Calculated properties

fluorinated m-HfO₂(1̄11) at a coverage of 18.3 F atoms nm⁻², intact adsorbed RuO4, coverage = 0.76/nm2 | r2SCAN on r2SCAN+rVV10 geometries (remark: the surface is metastable, as it has a lower form; a bond of the surface opens) | shift of the vacuum level by the adsorbate (relative to the adsorbate-free surface) -0.46 eV
one chlorine atom introduced into the amorphous Ta₄N₅ structure, averaged over supercells, no ZPE correction | r²SCAN (remark: not checked against measurements; an unconverged hop may be higher; leaves out a cell with no converged saddle; for H in metallic glasses such barriers are mostly above the measured ones; a learned potential made the glass) | activation energy of permeation (per atom, from Cl2 gas) 2.94 eV
conversion of Ta(CH₃O)₃(NH₃)* to Ta(CH₃OH)(CH₃O)₂(NH₂)* on N-terminated ε-TaN(101̄1) | optB88-vdW//rev-vdW-DF2 (remark: the same calculation in rev-vdW-DF2 missed its lab check; the barrier may be too low, as DFT didn't follow the whole path) | activation barrier from the adsorbed reactant 1.31 eV
4H-silicon carbide, Oᵢ center, 4H polytype, charge -1, spin 1/2, about Cs symmetry, nucleus: Si with 1 O at 1.63 Å and 3 C at 1.86 to 1.88 Å, with the most spin | HSE06 (remark: this charge is never the stable one; probably depends on the cell's size; the isotropic part lacks core polarization) | isotropic ²⁹Si hyperfine coupling a -112 MHz | axial ²⁹Si hyperfine coupling b (A∥ = a + 2b) -18.8 MHz
hydrogen interstitial (H_i) in amorphous In-Zn oxide with In:Zn = 1:3, q = -1, d(H–Zn) = 1.62, 1.76 Å, d(H–In) = 2.20 Å, nearest H···O = 2.49 Å | r²SCAN (remark: a learned potential made the glass; this method's wavenumbers just missed their lab check) | highest harmonic wavenumber of H 1716 cm-1 | Bader charge of H -0.47 e
an interstitial O2 molecule in amorphous InGaZnO4, Fermi level at the conduction band minimum, against O2 gas | r²SCAN (remark: a learned potential made the glass; not checked against measurements, and a related check on crystals missed; without dispersion) | standard deviation over sites beside voids of the formation energy (charge 0) 0.38 eV | standard deviation over sites beside voids of the formation energy (charge -1) 0.30 eV | standard deviation over sites beside voids of the formation energy (charge -2) 0.38 eV
amorphous SiO2 with 4.1 OH per nm², reaction O-H* + HfCpCl3 → O-Hf(C5H5)Cl2* + HCl (HfCpCl3 = trichloro(cyclopentadienyl)hafnium) at a full inhibitor layer of acetic acid (bound by AcOH + OH* → C2H3O2* + H2O; 3.4 per nm²), 1.45 nm² cell, gas at 10 Pa | transition-state theory on ωB97M-V//r2SCAN+rVV10 (remark: not checked against measurements; an unconfirmed saddle; one patch of a glass that a learned potential made; the slab has a lower form; with estimated vibrations) | log10 of the rate constant of the reaction from the adsorbed state in s⁻¹ (250 °C) -0.5
the gas-phase reaction Ti(tBu)4 → Ti(tBu)3 + tBu | ωB97M(2)//PBE0-D3(BJ) | bond dissociation enthalpy at 298 K 213.2 kJ/mol
amorphous In-Ga-Zn oxide (In:Ga:Zn = 1:2:1), O atom (bonded to 1 In and 2 Ga; 3.81 Å from the defect) at interstitial H (charge +1; as a hydroxyl; nearest metals Zn at 2.5 Å, Zn at 2.5 Å, Zn at 2.5 Å, Ga at 3.2 Å and Ga at 3.2 Å) | LAK on r2SCAN geometries (remark: such values missed their lab check; a learned potential made the glass) | quadrupole coupling C_Q of ¹⁷O 5.27 MHz
Ru(0001) fully covered with fcc-site H, Cl atom (bonded to Ru of the surface) of reacted Cl2 (split into 2 × Cl (on Ru)), coverage = 0.99/nm2 | PBEsol ΔSCF on r2SCAN+rVV10 geometries (remark: other products may be lower) | core-level Cl 2p3/2 binding energy (from the Fermi level, calibrated to one measured line) 196.67 eV
gas-phase dissociation AlH2(OtBu)⁻ → AlH2 + OtBu⁻ | ωB97M-V//ωB97X-D3(BJ) (remark: not checked against measurements; the ion is at best metastable) | dissociation energy at 0 K 3.27 eV
polar o-phase of Hf₀.₅Zr₀.₅O₂ (Pca2₁), single-domain (111) epitaxial film at +2% in-plane biaxial strain, single Hf₁₆Zr₁₆O₆₄ SQS, 1 ∥ long axis, 3 ∥ polarization defined relative to the fluorite phase | LDA (remark: not checked against measurements) | elastic constant C11 359 GPa | elastic constant C22 391 GPa | elastic constant C33 382 GPa | elastic constant C23 124 GPa | elastic constant C13 106 GPa | elastic constant C12 135 GPa
amorphous In-Ga oxide (In:Ga = 1:5), O atom (neighbours Ga at 1.80 Å (which has 3 O), Ga at 1.91 Å (5 O), In at 2.28 Å (6 O); 2.0 Å from the defect) at an O vacancy (charge +1; the missing O was bonded to 3 Ga; nearest metals Ga at 1.7 Å, Ga at 1.9 Å, Ga at 2.2 Å, Ga at 3.4 Å and Ga at 3.5 Å) | LAK on r2SCAN geometries (remark: not checked against measurements; a learned potential made the glass; this form is never the stable one in HSE06) | isotropic ¹⁷O hyperfine coupling -41.6 MHz | principal ¹⁷O hyperfine value (smallest in size) -28.1 MHz | principal ¹⁷O hyperfine value (middle in size) -28.6 MHz | principal ¹⁷O hyperfine value (largest in size) -68.2 MHz
transition state for diffusion of O into the Al-terminated γ-TiAl(110) surface, indices of the four-atom cell, the most weakly bound atom of an adsorbed layer of 4.4 O atoms/nm² (3 per cell), with the others left on the surface, between its most stable site on the surface and that up to 2.15 Å deep | rev-vdW-DF2 | height of O above the clean surface's top atoms -1.72 Å | distance from O to the nearest Al 1.83 Å | distance from O to the nearest Ti 1.91 Å | distance from O to the nearest other O of the layer 3.68 Å | Bader charge of O -1.62 e
bare (100) face of TiN, reaction BuCHCH2 → C6H11* + H* (by C-H scission, with the H going to the surface's N; BuCHCH2 = 1-hexene), 1.16 nm² supercell, gas pressure 10 Pa | transition-state theory on optB88-vdW//r2SCAN+rVV10 (remark: r2SCAN+rVV10 missed its lab check on sticking probabilities; crowded by its periodic images; the product can fall back, so it assumes a further step that takes 1 s; with estimated vibrations) | log10 of the net rate per site in s⁻¹, ignoring competing reactions (150 °C) -14.9 | log10 of the net rate per site in s⁻¹, ignoring competing reactions (250 °C) -14.7 | log10 of the net rate per site in s⁻¹, ignoring competing reactions (350 °C) -14.6 | log10 of the net rate per site in s⁻¹, ignoring competing reactions (450 °C) -14.4
(001)Ge/GeO₂ structure (model no. 2), O atom (bonded to 2 Ge at 1.73 Å with an angle of 154°; 4.9 Å into the amorphous GeO2 from the interface) in a stack | PBEsol ΔSCF on HSE06 geometries (remark: atoms' shifts narrowly missed their lab check; one small model of the interface) | core-level O 1s binding-energy shift (relative to the mean line inside the amorphous GeO2) 0.09 eV | initial-state part of the O 1s shift (relative to the mean line inside the amorphous GeO2) 0.07 eV | final-state (screening) part of the O 1s shift (relative to the mean line inside the amorphous GeO2) 0.02 eV